[HSE06] MgCuP in P6₃/mmc, No. 194, Ga atom occupying a Mg lattice site (Ga_{Mg}), 25% Ga: electronic DOS in a window of about ±0.4 eV centered on the Fermi energy = 0.133 states/eV per atom
[r2SCAN] Hf₂Cr₃Ir in P6₃/mmc, No. 194, Ti atom occupying a Hf lattice site (Ti_{Hf}), 8.33% Ti: electronic DOS in a window of about ±0.4 eV centered on the Fermi energy = 0.885 states/eV per atom
[HSE12s] Y₂IrNiAl in Imm2, No. 44, Pd atom occupying an Ir lattice site (Pd_{Ir}), 25% Pd: electronic DOS in a window of about ±0.4 eV centered on the Fermi energy = 0.559 states/eV per atom
[HSE06] Ba₂LaTi₃O₉ in P2/m, No. 10, Nb atom occupying a Ti lattice site (Nb_{Ti}) (site 2 of 2), 1 in 6: electronic DOS in a window of about ±0.4 eV centered on the Fermi energy = 0.208 states/eV per atom
[HSE06] AuNi₅Se₈ in I-4m2, No. 119, Bi atom occupying a Se lattice site (Bi_{Se}) (next to 1 Au and 3 Ni), 1 in 16: electronic DOS in a window of about ±0.4 eV centered on the Fermi energy = 0.407 states/eV per atom
[r2SCAN+SOC] ZrCuGe in I4/mmm, No. 139: electronic DOS in a window of about ±0.4 eV centered on the Fermi energy = 0.331 states/eV per atom
[HSE06] Hf₂V₃Rh in R-3m, No. 166, Y atom occupying a Hf lattice site (Y_{Hf}), 1 in 8 (remark: doubtful: the average over energy may be far from the value at the Fermi level itself, and can even change the other way): electronic DOS in a window of about ±0.4 eV centered on the Fermi energy = 0.594 states/eV per atom
[PBEsol] Hf4GeSi in P4/mcc (remark: doubtful): electronic DOS in a window of about ±0.4 eV centered on the Fermi energy = 0.437 states/eV per atom
[optB86b-vdW] Sn₄S₃SeTe₄ in P3m1, No. 156, Bi atom occupying a Sn lattice site (Bi_{Sn}) (site 1 of 4), 1 in 12: electronic DOS in a window of about ±0.4 eV centered on the Fermi energy = 0.368 states/eV per atom
[r2SCAN] D019 Ti₃Sn in P6₃/mmc, No. 194, Pt atom occupying a Sn lattice site (Pt_{Sn}), 16.7% Pt (remark: doubtful: the average over energy may be far from the value at the Fermi level itself, and can even change the other way): electronic DOS in a window of about ±0.4 eV centered on the Fermi energy = 1.107 states/eV per atom
[HSE06] Co₂Pd₃Ni₃ in Cm, No. 8: electronic DOS in a window of about ±0.4 eV centered on the Fermi energy = 0.323 states/eV per atom, spin polarisation of the electronic states near the Fermi level = -32.05 %, highest spin magnetic moment among all atomic sites = 2.216 Bohr magnetons
[PBEsol] TiTa₂WN₄ in P3m1, No. 156, Sb atom occupying a Ta lattice site (Sb_{Ta}) (site 2 of 2), 12.5% Sb: electronic DOS in a window of about ±0.4 eV centered on the Fermi energy = 0.225 states/eV per atom
[PBEsol] La₂Pd₃Zn₄Al in P-4m2, No. 115, neutral Zn-site vacancy (V_{Zn}) (site 2 of 3), 30-atom cell: electronic DOS in a window of about ±0.4 eV centered on the Fermi energy = 0.543 states/eV per atom
[PBEsol] IrPt₃ in Pm-3m, No. 221, neutral Ir-on-Pt antisite defect (Ir_{Pt}), 32-atom cell: electronic DOS in a window of about ±0.4 eV centered on the Fermi energy = 1.385 states/eV per atom
[BEEF-vdW] MnCoPtNi6 in Cm: electronic DOS in a window of about ±0.4 eV centered on the Fermi energy = 1.291 states/eV per atom, spin polarisation of the electronic states near the Fermi level = -43.47 %, highest spin magnetic moment among all atomic sites = 3.255 Bohr magnetons
[PBEsol] CaTi₂O₄ in Cmcm, No. 63, Ba atom occupying a Ca lattice site (Ba_{Ca}), 1 in 6: electronic DOS in a window of about ±0.4 eV centered on the Fermi energy = 0.413 states/eV per atom
[r2SCAN+SOC] Ca₂HfTaN₄ in P2/m, No. 10, C atom occupying a N lattice site (C_{N}) (next to 3 Ca, 2 Hf and 1 Ta), 1 in 16: electronic DOS in a window of about ±0.4 eV centered on the Fermi energy = 0.167 states/eV per atom
[optB86b-vdW] Ta₂Pt₂Se₅Te₃ in P3m1, No. 156, neutral Se-on-Te antisite defect (Se_{Te}) (site 2 of 3), 36-atom cell: electronic DOS in a window of about ±0.4 eV centered on the Fermi energy = 0.422 states/eV per atom
[r2SCAN] Cs₄CuNi₃As₄ in P1, No. 1: electronic DOS in a window of about ±0.4 eV centered on the Fermi energy = 0.589 states/eV per atom, E_mix (ref. CsCuAs and CsNiAs, both C2/m) = 1.364 meV/atom
[optB86b-vdW] Hf₂ZrPd₉ in P4/mmm, No. 123 (remark: doubtful: the average over energy may be far from the value at the Fermi level itself, and can even change the other way): electronic DOS in a window of about ±0.4 eV centered on the Fermi energy = 0.661 states/eV per atom
[HSE06] SrRh₂Ga₂ in I4/mmm, No. 139, neutral interstitial N atom (Nᵢ), 25-atom cell: electronic DOS in a window of about ±0.4 eV centered on the Fermi energy = 0.168 states/eV per atom
[r2SCAN] TiMoNi2Al4 in Pmm2, Nb substituting for Mo, 1 in 4: electronic DOS in a window of about ±0.4 eV centered on the Fermi energy = 0.648 states/eV per atom
[HSE06] Pt₄In in C2/c, No. 15: electronic DOS in a window of about ±0.4 eV centered on the Fermi energy = 0.460 states/eV per atom
[r2SCAN] Cr₆GaGe in Pm-3, No. 200: electronic DOS in a window of about ±0.4 eV centered on the Fermi energy = 0.696 states/eV per atom
[PBEsol] Sc6O5 in C2/m: electronic DOS in a window of about ±0.4 eV centered on the Fermi energy = 0.459 states/eV per atom, VRH shear modulus G = 93.27 GPa, E_VRH = 235.8 GPa, ν_VRH = 0.264, polycrystalline longitudinal elastic wave velocity vl = 8.075 km/s, polycrystalline shear wave velocity = 4.570 km/s
[PBEsol] Y₆Ge₂As₃Se in P-1, No. 2: electronic DOS in a window of about ±0.4 eV centered on the Fermi energy = 0.363 states/eV per atom
[r2SCAN] ordered Si₁.₅Ge₀.₅C in P1, No. 1: electronic DOS in a window of about ±0.4 eV centered on the Fermi energy = 0.110 states/eV per atom
[PBEsol] Cr3Si-type Nb₃Si: electronic DOS in a window of about ±0.4 eV centered on the Fermi energy = 1.078 states/eV per atom
[vdW-DF3-opt2] Sr₄In₂N in I4₁/amd, No. 141: electronic DOS in a window of about ±0.4 eV centered on the Fermi energy = 0.480 states/eV per atom
[HSEsol] Cu₇Si in Fm-3m, No. 225: electronic DOS in a window of about ±0.4 eV centered on the Fermi energy = 0.187 states/eV per atom
[HISS] MoSn₅ in I4/mcm, No. 140, neutral Sn-on-Mo antisite defect (Sn_{Mo}), 24-atom cell: electronic DOS in a window of about ±0.4 eV centered on the Fermi energy = 0.342 states/eV per atom
[LDA] NiCu₂Al₃ in P4/mmm, No. 123, Au atom occupying a Cu lattice site (Au_{Cu}), 1 in 8: electronic DOS in a window of about ±0.4 eV centered on the Fermi energy = 0.242 states/eV per atom